First-principles data

Q: What does transition-state theory on HSE06-D3(BJ)//r2SCAN+rVV10 give for the reaction OH* + HexSH → C6H13S* + H2O (HexSH = hexanethiol) on amorphous SiO2 with 4.1 OH per 100 Å² of surface (1.45 nm² cell, gas at 10 Pa) (remark: r2SCAN+rVV10 missed its lab check on sticking probabilities; one patch of a glass that a learned potential made; the slab has a lower form)?
A: The Arrhenius activation energy of the reaction from the adsorbed state (250 °C) is 1.58 eV, the log10 of the rate constant of the reaction from the adsorbed state in s⁻¹ (250 °C) is -2.9, the log10 of the reverse rate constant in s⁻¹ (250 °C) is 5.2 and the log10 of the reaction probability per collision (250 °C) is -10.7.

Q: What does transition-state theory on HSE06-D3(BJ)//r2SCAN+rVV10 give for the reaction O-H* + MoCp2H2 → O-MoH(C5H5)2* + H2 (MoCp2H2 = bis(cyclopentadienyl)dihydridomolybdenum) on β-Si3N4(0001) with surface group densities of 6.0 nm⁻² (OH) and 6.0 nm⁻² (NH) (1.50 nm² cell, gas at 10 Pa) (remark: r2SCAN+rVV10 missed its lab check on sticking probabilities; the slab has a lower form; with estimated vibrations)?
A: The Arrhenius activation energy of the reaction from the adsorbed state (250 °C) is 1.75 eV, the log10 of the rate constant of the reaction from the adsorbed state in s⁻¹ (250 °C) is -3.6, the log10 of the reverse rate constant in s⁻¹ (250 °C) is -0.9 and the log10 of the reaction probability per collision (250 °C) is -13.1.